DFT results

Crystal	Symmetry	Functional	Result
orthorhombic Ti4GeN2	Cmcm	PET-OMat-S (machine-learned potential)	lowest zone-centre optic mode frequency (negative when imaginary) 105.4 cm⁻¹
triclinic C10H12Br2CuN4O2	P-1	rVV10	lowest zone-centre optic mode frequency (negative when imaginary) 38.74 cm⁻¹
hexagonal Pt2Nb3	P63/mmc	PBEsol	lowest zone-centre optic mode frequency (negative when imaginary) 56.03 cm⁻¹
tetragonal InCdAg6	P4/mmm	PET-OMat-S (machine-learned potential)	lowest zone-centre optic mode frequency (negative when imaginary) 66.78 cm⁻¹
monoclinic CdLi2SiS3Te	Cm	PET-MAD-S 1.6 (machine-learned potential)	lowest zone-centre optic mode frequency (negative when imaginary) 60.79 cm⁻¹
monoclinic SnHgCu4	C2/m	PET-MAD-S 1.6 (machine-learned potential)	lowest zone-centre optic mode frequency (negative when imaginary) 58.58 cm⁻¹
YMoN2	R-3m	PET-OMAD-S (machine-learned potential)	lowest zone-centre optic mode frequency (negative when imaginary) 153.1 cm⁻¹
tetragonal Al2Y3Mg	P4/mmm	PBEsol	lowest zone-centre optic mode frequency (negative when imaginary) 97.41 cm⁻¹
LiNbFeSn	F-43m	PBEsol	lowest zone-centre optic mode frequency (negative when imaginary) 196.4 cm⁻¹; one-third of the trace of the high-frequency dielectric tensor 28.33; direction-averaged n(0) 5.323; Δn (n_e − n_o) 0.000
rhombohedral TiZr2S3Se3	R3	PET-MAD-S 1.6+D3(BJ) (machine-learned potential)	lowest zone-centre optic mode frequency (negative when imaginary) 63.15 cm⁻¹
tetragonal Ir3Pt4W	I4/mmm	PBEsol	lowest zone-centre optic mode frequency (negative when imaginary) 88.09 cm⁻¹
orthorhombic TaSiCSn	Pmm2	MACE-MPA-0 (machine-learned potential)	lowest zone-centre optic mode frequency (negative when imaginary) -38.20 cm⁻¹
monoclinic W2Ta3	C2/m	PET-OMat-S (machine-learned potential)	lowest zone-centre optic mode frequency (negative when imaginary) 100.5 cm⁻¹
Ni2Ag2Sn3	Amm2	PBEsol	lowest zone-centre optic mode frequency (negative when imaginary) 36.92 cm⁻¹
NaLiPb2Cl6	R3	PBEsol	lowest zone-centre optic mode frequency (negative when imaginary) 52.75 cm⁻¹; one-third of the trace of the high-frequency dielectric tensor 3.819; direction-averaged n(0) 1.954; Δn (n_e − n_o) -0.019
cubic Al4Ni4Ru3FeMn4	P-43m	MACE-MPA-0 (machine-learned potential)	lowest zone-centre optic mode frequency (negative when imaginary) 110.1 cm⁻¹